DFT results

Calculations on the reaction O-H* + SnMe(NMe2)3 → O-Sn(NMe2)3* + CH4 (first ligand exchange) on α-cristobalite SiO2(101) at a hydroxyl coverage of 4.9 nm⁻² (one OH per silanol Si) (simulation cell of area 1.63 nm²) with r2SCAN+rVV10 yield a ΔZPE (adsorbed reactants → transition state) of -0.13 eV, a ZPE correction to the TS energy (relative to separated reactants) of -0.13 eV, a ΔZPE_ads (pre-reaction state) of 0.00 eV and a zero-point energy correction to the reaction energy (separated reactants to separated products) of -0.05 eV.